First-principles data

At the HSE06 level, perovskite BaHfS₃ shows an electronic permittivity of 5.95, a refractive index of 2.44, a birefringence of 0.181, a reflectance below the gap of 0.175 and an electronic polarisability of 18.2 Å³ per formula unit.

At the r²SCAN level, trigonal YInTeO₆ (#163) shows an electronic permittivity of 3.69, an ionic permittivity of 8.55, a refractive index of 1.92, a birefringence of 0.102, a reflectance below the gap of 0.099 and an electronic polarisability of 13.4 Å³ per formula unit.

At the HSE06 level, Sr6Mn5O15 (R32) shows an electronic permittivity of 4.29, a refractive index of 2.07, a birefringence of 0.324, a reflectance below the gap of 0.122 and an electronic polarisability of 41.8 Å³ per formula unit.

At the HSE06 level, Ba4SnP4 (P42/nmc) shows an electronic permittivity of 7.36, a refractive index of 2.71, a birefringence of 0.000, a reflectance below the gap of 0.213 and an electronic polarisability of 47.9 Å³ per formula unit.

According to r2SCAN and r2SCAN+rVV10, monoclinic KSbS₂ (#15) has an electronic permittivity of 5.31, an ionic permittivity of 10.0, a refractive index of 2.31, a birefringence of 0.707, a reflectance below the gap of 0.156 and an electronic polarisability of 16.1 Å³ per formula unit.

At the HSE06 level, AgPd2AuF8 (P-1) shows an electronic permittivity of 4.59, a refractive index of 2.14, a birefringence of 0.707, a reflectance below the gap of 0.132 and an electronic polarisability of 21.5 Å³ per formula unit.

At the HSE06 level, rocksalt PbSe (#225) shows an electronic permittivity of 16.6, a refractive index of 4.07, a birefringence of 0.000, a reflectance below the gap of 0.367 and an electronic polarisability of 11.6 Å³ per formula unit. In the lab, it shows an electronic permittivity of 24 (cubic) and a refractive index of 4.74 (at 10420 nm).

According to r²SCAN, orthorhombic Rb₂CrO₄ (#62) has an electronic permittivity of 2.69, an ionic permittivity of 3.91, a refractive index of 1.64, a birefringence of 0.012, a reflectance below the gap of 0.059 and an electronic polarisability of 11.2 Å³ per formula unit. Experimentally, it has a refractive index of 1.71 (orthorhombic, at 589 nm).